Computed values

1. Th3P4-type La$_3$Se$_4$, cell and coordinates from the r²SCAN meta-GGA: LAK (remark: without dispersion, so weakly bound layers or chains may lie too far apart) mean Fermi velocity 2.22 ×10⁵ m/s
2. half-Heusler magnesium silver antimonide, cell and coordinates from the r²SCAN meta-GGA: r²SCAN + SOC (remark: without dispersion, so weakly bound layers or chains may lie too far apart) mean Fermi velocity 6.40 ×10⁵ m/s
3. Sc-Sn compound Sc$_5$Sn$_3$ (space group No. 193), cell and coordinates from the r²SCAN meta-GGA: r²SCAN + SOC mean Fermi velocity 2.02 ×10⁵ m/s
4. hafnium zinc antimonide (Hf$_5$ZnSb$_3$) (space group No. 193), cell and coordinates from the r²SCAN meta-GGA: r²SCAN + SOC mean Fermi velocity 3.42 ×10⁵ m/s